Computed values

compound & space group & system & theory & remark & result & measured \\
\hline
(110)-oriented VTiO4 surface & Pmma & 7.9 Å thick film & HSE06 hybrid DFT & - & magnetic moment 0.17 μB per atom & - \\
Al2Sc2YN5 & C2/m & - & PET-MAD-S 1.6+D3(BJ) (machine-learned potential) & - & formation energy -1.81 eV per atom & - \\
monoclinic MnCoLa2O6 & - & - & DFT (PBEsol) & - & volume 11.3 Å³ per atom & - \\
Ag4YLa5 & P4/mmm & - & OFR2 & doubtful: it includes the strain energy of another functional's geometry & formation energy -0.18 eV per atom & - \\
Ni5Pt4Mn & P4/m & - & SevenNet-l3i5 (machine-learned potential) & - & bulk modulus 153 GPa & - \\
InAl4As3Sb2 & C2 & - & PET-OMat-S (machine-learned potential) & - & volume 27.1 Å³ per atom & - \\
GaRh2V & P4/mmm & - & r2SCAN+SOC & - & formation energy -0.58 eV per atom & - \\
Mn6HfGe6 & P6/mmm & - & r2SCAN+rVV10 & - & density of states within about 0.4 eV of the Fermi level 0.356 states/eV per atom; spin polarisation near the Fermi level 0.24 %; largest spin moment on one atom 2.460 μB & - \\
GaS2 & P-1 & sheet, 3 layers & PET-OMAD-S+D3(BJ) (machine-learned potential) & - & cleavage energy 0.51 J/m² & - \\
BiInO2 & - & thin (10-10)-oriented layer, about 9 Å thick, orientation given in the ordered crystal's axes, with arsenic in place of the outermost bismuth & DFT (PBEsol) & - & mean distance to the nearest neighbour 2.188 Å; height between the outermost atoms 7.111 Å; distance from a replaced site to the nearest atom of the rest of the film 2.084 Å & - \\
(10-10)-oriented Al3PdSc3Si2 surface & P-62m & 11.4 Å thick film & WC & - & work function 2.95 eV & - \\
RhTiAs & F-43m & - & DFT (PBEsol) & - & static dielectric constant 26.2 & - \\
(11-20)-oriented NiCo3Ir surface & R3m & 6.4 Å thick film & r2SCAN meta-GGA & - & magnetic moment 1.43 μB per atom & - \\
In2NbVO8 & Amm2 & - & HSE06 hybrid DFT & - & calculated band gap 4.91 eV & - \\
In3Sr5 & Fmmm & Zr_Sr center (8-fold site), substitution level 1/20 & HSE06 hybrid DFT & - & density of states within about 0.4 eV of the Fermi level 0.784 states/eV per atom & - \\
O1-NiO2 & P-3m1 & Zn substituting for Ni, 5.56% Zn & r2SCAN+D3(BJ) & - & lattice constant a 2.785 Å; lattice constant c 4.377 Å; mean distance from the doped site to its 6 nearest neighbours 1.955 Å; change in volume per atom 0.450 % & - \\
(001)-oriented Sn2Lu surface & Cmcm & 6.4 Å thick film & r2SCAN+SOC & - & surface energy 1.03 J/m² & - \\
(100)-oriented Al3Ga2Mg2 surface & C2/m & 9.5 Å thick film & DFT-LDA & - & work function 4.16 eV & - \\
GeS2 & Fdd2 & Mn_Ge center (site 1 of 2), substitution level 1/12 & DD-PBE0 & - & calculated widest gap near the Fermi level 1.919 eV; calculated gap between filled and empty levels 1.919 eV; net spin moment of the cell 3 μB; largest spin moment on one atom 3.331 μB & undoped GeS2 (amorphous): optical gap = 3.07 eV (298 K, Tauc gap) \\
(110)-oriented RhZr3N surface & Cmcm & 6.2 Å thick film & r2SCAN+SOC & doubtful: it includes the strain energy of another functional's geometry & surface energy 2.02 J/m² & - \\
Zr2Hf2S3Se5 & P1 & V_Zr⁰ center (next to 4 S and 2 Se), cell size N_atoms = 24 & r2SCAN+D3(BJ) & doubtful: the cell, or its vacuum, may be too small for this result & calculated widest gap near the Fermi level 0.729 eV; calculated gap between filled and empty levels 0.729 eV & - \\
Sn4Zn3AgCa2 & C222 & - & HSE06 hybrid DFT & - & density of states within about 0.4 eV of the Fermi level 0.199 states/eV per atom & - \\
(110)-oriented Co3ZrHf2 surface & P4/mmm & 4.4 Å thick film & HSE06 hybrid DFT & - & density of states within about 0.2 eV of the Fermi level 0.520 states/eV per atom; spin polarisation near the Fermi level -33.77 %; largest spin moment on one atom 1.491 μB & - \\
Sc2Te3 & R-3 & - & MACE-MPA-0 (machine-learned potential) & - & lowest optical phonon at the zone centre (negative if imaginary) 67.99 cm⁻¹ & - \\